Simulation summary

DFT (PBE) gives SnSiSb₂ (P4/mmm) (remark: doubtful) a mean Fermi velocity of 10.13 10⁵ m/s.
rev-vdW-DF2 gives LiIr (P6̄m2) (sheared by +6.75% between the [0001] and [112̄0] axes) (remark: doubtful) a mean Fermi velocity of 4.922 10⁵ m/s.
DFT-LDA predicts that CdMg (P6̄m2) (remark: doubtful) has a mean Fermi velocity of 11.30 10⁵ m/s.
DFT-LDA gives tellurium (C2/m) a mean Fermi velocity of 7.559 10⁵ m/s.
LAK gives NiAg (P6₃/mmc) a mean Fermi velocity of 4.477 10⁵ m/s and a largest spin moment on one atom of 0.702 μB.
DFT (PBEsol) gives CaHoPd₂ (Fm3̄m) (+1.5% equibiaxial strain in (001)) (remark: not the ground state) a mean Fermi velocity of 0.988 10⁵ m/s, a spin polarisation near the Fermi level of -84.81 %, a largest spin moment on one atom of 3.532 μB, an energy relative to the unstrained cell of 2.712 meV/atom and a mean in-plane stress, positive in tension of 1.552 GPa.
r2SCAN meta-GGA predicts that TlGaBi₂ (P4/mmm) (remark: doubtful) has a mean Fermi velocity of 6.910 10⁵ m/s.
PBE+D3(BJ) predicts that indium monobismuthide (P4/nmm) (uniaxial [001] strain of +2.4%, laterally clamped) (remark: doubtful) has a mean Fermi velocity of 6.600 10⁵ m/s.
revPBE gives NaSb (P4/mmm) a mean Fermi velocity of 10.12 10⁵ m/s.
DFT (PBE) gives triniobium germanide (Pm3̄m) (remark: doubtful) a mean Fermi velocity of 3.198 10⁵ m/s.
DFT (PBEsol) predicts that AgGaSn (I4mm) (+2% equibiaxial strain in (001)) (remark: doubtful) has a mean Fermi velocity of 10.89 10⁵ m/s and an energy relative to the unstrained cell of 2.872 meV/atom.
r2SCAN meta-GGA gives rock-salt hafnium mononitride (remark: doubtful) a mean Fermi velocity of 11.20 10⁵ m/s.
DFT-LDA predicts that MnCrGa2 (Fm-3m) (+2.25% shear strain between [110] and [001]) has a mean Fermi velocity of 3.206 10⁵ m/s, a spin polarisation near the Fermi level of -52.87 %, a largest spin moment on one atom of 1.997 μB, an energy relative to the unstrained cell of 1.800 meV/atom and a shear stress of 2.088 GPa.
RPBE gives CoAgAl (I4mm) (+1.6% uniaxial strain along [001], other dimensions held) a mean Fermi velocity of 4.298 10⁵ m/s.
PW91 predicts that 4H-Au (P63/mmc) (remark: doubtful) has a mean Fermi velocity of 13.20 10⁵ m/s.
DFT (PBE) predicts that AuInSe₂ (P3m1) (remark: doubtful) has a mean Fermi velocity of 3.274 10⁵ m/s.
DFT-LDA predicts that CoRuAl (F4̄3m) has a mean Fermi velocity of 2.103 10⁵ m/s and a largest spin moment on one atom of 1.437 μB.
DFT-LDA predicts that 1T-vanadium(IV) sulfide (in the unit cell of CrS₂) has a mean Fermi velocity of 2.164 10⁵ m/s and a largest spin moment on one atom of 0.705 μB.
r2SCAN meta-GGA predicts that YGa₃ (Pm3̄m) (in the unit cell of ScGa₃) (remark: doubtful) has a mean Fermi velocity of 7.269 10⁵ m/s.
DFT (PBEsol) predicts that zirconium(IV) selenide (Fm3̄m) has a mean Fermi velocity of 3.519 10⁵ m/s.
r²SCAN+rVV10 predicts that germanium carbide (P6̄m2) has a mean Fermi velocity of 10.42 10⁵ m/s.
RPBE predicts that L11 NiCu has a mean Fermi velocity of 3.572 10⁵ m/s.
SCAN predicts that Fe₂OS (R3̄m) (in the unit cell of Co₂OS) has a mean Fermi velocity of 1.585 10⁵ m/s and a largest spin moment on one atom of 3.289 μB.
PBE+SOC predicts that ZnSiSb₂ (P4/mmm) has a mean Fermi velocity of 10.03 10⁵ m/s.